Crystal; Space group; Functional; Magnetic moment [μB/atom]
orthorhombic Ba₂NiO₅Tl; Imma; r2SCAN+U; 0.00
LiCaAgC4; C2; DFT-r2SCAN; 0.00
trigonal Cl₆RbVW; P3m1; r2SCAN+U; 0.00
tetragonal Nb₂OTe₂; I4/mmm; r2SCAN+rVV10; 0.00
KNiPO4·H2O; Pmn21; r2SCAN+U; 0.00
hexagonal Cs₂Fe₂O₃Se; P6₃mc; DFT-r2SCAN; 0.00
CuAuTe4; P2/c; r2SCAN+rVV10; 0.00
Ag2MnF6; P-3m1; DFT-r2SCAN; 0.00